DFT results

With MACE-MPA-0 (machine-learned potential), we obtain for ordered Sr0.5Ca0.5NbO3 (space group P4/mmm, #123) (1:1 superlattice) a polycrystalline shear modulus in the Voigt-Reuss-Hill approximation of 68.23 GPa, a VRH Young's modulus of 181.9 GPa, a VRH Poisson's ratio of 0.333, a longitudinal wave velocity of the polycrystalline aggregate of 7.318 km/s, a polycrystalline shear wave velocity of 3.662 km/s and a Debye characteristic temperature from elastic data of 515.4 K.

Calculations on YSe2 (space group Immm) with r2SCAN-L (remark: doubtful: the cell's symmetry or starting geometry may have kept it from a lower structure) yield a reflectivity R(λ = 589 nm) of 16.92 %, an index of refraction at 589 nm of 2.288 and an absorption index k at 589 nm of 0.452.